DFT results

1. Ba3Ge2S7 [No. 14], (10-2) facet: r²SCAN+rVV10 surface formation energy 0.55 J m⁻²
2. Cu8Si [I4/mmm], (411) surface: r2SCAN surface formation energy 1.62 J m⁻²
3. Li3AgNb8O22 [No. 1], (001) facet: r2SCAN surface formation energy 0.89 J m⁻²
4. MgPd2Cu [No. 139], (101) facet: r2SCAN surface formation energy 1.63 J m⁻²
5. Zr3Si [No. 86], (211) facet: r²SCAN+rVV10 surface formation energy 2.18 J m⁻²
6. Pb6InTe8 [R-3], (0001) surface: r²SCAN+rVV10 surface formation energy 0.20 J m⁻²
7. LuYO2(O2) [Cm], (201) surface: r2SCAN surface formation energy 1.13 J m⁻²
8. ZnIn2SnP4 [No. 121], (103) facet: r²SCAN+rVV10 surface formation energy 0.98 J m⁻²